Within DFT-PBEsol, the band of the skeletal bend at CH bonded to two C and Hf (mixed with the bend of CH bonded to two C and Hf; skeletal bend at Hf bonded to five C and three O; the higher in wavenumber of 2 such; 2 modes per cell) at the reacting site before the step O-Hf(C5H5)(OH)2* + H2O → O-Hf(OH)3* + CpH (earlier: HfCp(NMe2)3 binds at O-H and loses NMe2 as HNMe2, then H2O replaces the grafted group's NMe2 with OH, releasing HNMe2 (twice)) on hydroxylated (101) face of α-cristobalite SiO2 with 4.9 OH nm⁻² present as single silanols (1.6 nm² cell) (remark: not checked against measurements) is found to have an out-of-plane IR intensity per cell of 0.1 km/mol.

Within r2SCAN+rVV10, the band of the bend of SiH bonded to three Si (4 modes per cell) at the reacting site after the step Si-H* + Hf(NEt2)4 → Si-Hf(NEt2)3* + HNEt2 on H-terminated Si(100)-(2×1) (one H per dimer atom) (1.2 nm² cell) (remark: not checked against measurements; the product may have lower forms) is found to have an out-of-plane IR intensity per cell of 0.7 km/mol.

The band of the Si-N stretch of NH2 bonded to Hf and Si (mixed with the rock of NH2 bonded to Hf and Si; one mode per cell) at the reacting site after the step N-H* + HfCl4 → N-HfCl3* + HCl on (10-10)-oriented β-Si3N4 with 4.5 NH2 and 4.5 NH surface species per nm² (1.3 nm² cell) was studied in rev-vdW-DF2 (remark: not checked against measurements; the product may have lower forms), where its out-of-plane IR intensity per cell equals 2.6 km/mol.

Within DFT-PBEsol, the band of the O-H stretch of hydrogen-bonded OH bonded to two Hf (the higher in wavenumber of 2 such; one mode per cell) at the reacting site after the step O-H* + (O)2HfCl2* → (O)3HfCl* + HCl (earlier: HfCl4 binds at O-H and loses Cl as HCl, then the grafted group loses Cl as HCl to another O-H; one surface proton had also moved) on hydroxylated monoclinic HfO2(001), with 7.6 bridging OH per nm² (1.1 nm² cell) (remark: not checked against measurements; the product may have lower forms) is found to have an out-of-plane IR intensity per cell of 2.4 km/mol.

Within DFT-PBEsol, the band of the skeletal bend at CH bonded to two C and Ru (mixed with the antisymmetric Ru-C stretch of CH bonded to two C and Ru; 2 modes per cell) at the reacting site after the step O-H* + RuCp2 → O-Ru(C5H5)* + CpH on OH-terminated α-Al2O3(0001) with 15.3 bridging OH nm⁻² (1.4 nm² cell) (remark: not checked against measurements; the product may have lower forms; rough, from few k-points) is found to have an IR intensity per cell summed over both in-plane directions of 7.4 km/mol.

The band of the rock of CH3 bonded to C (mixed with the C-C stretch of CH3 bonded to C; the lower in wavenumber of 2 such; one mode per cell) at the reacting site before the step O-H* + O-SiH2(NEt2)* → (O)2SiH2* + HNEt2 (earlier: SiH2(NEt2)2 binds at O-H and loses NEt2 as HNEt2) on amorphous InGaZnO4 with a surface OH density of 6.9 nm⁻² (1.2 nm² cell) was studied in DFT-PBEsol (remark: not checked against measurements; one small patch, and a learned potential made the glass), where its out-of-plane IR intensity per cell equals 0.5 km/mol.

Within r2SCAN+rVV10, the band of the C-H stretch of CH3 bonded to Si (the higher in wavenumber of 2 such; one mode per cell) at the reacting site after the step SiMe3* → SiMe2* + Me* (earlier: SiMe3(NMe2) dissociates at its bond to NMe2) on bare ruthenium (0001) substrate (1.0 nm² cell) (remark: not checked against measurements; the product may have lower forms) is found to have an out-of-plane IR intensity per cell of 5.2 km/mol.

The band of the Mo-C stretch of C bonded to Mo and O (one mode per cell) at the reacting site after the step Mo(CO)6 → Mo(CO)5* + CO* on bare aluminum (111) substrate (1.1 nm² cell) was studied in rev-vdW-DF2 (remark: not checked against measurements; the product may have lower forms), where its out-of-plane IR intensity per cell equals 0.8 km/mol.